{"formula": "Ta3B2", "sg": "P4/mbm, no. 127", "case": "(100) slab, terminated by Ta over B", "xc": "r2SCAN", "shift of the outer Ta atoms toward the vacuum, relative to the slab midplane [Å]": -0.17}
{"formula": "CaBa2F6", "sg": "Immm, no. 71", "case": "(001) slab, terminated by half a plane of CaF2 over 2 F", "xc": "r2SCAN", "shift of the outer Ca atoms toward the vacuum, relative to the slab midplane [Å]": -0.26, "shift of the outer F atoms toward the vacuum, relative to the slab midplane [Å]": -0.02}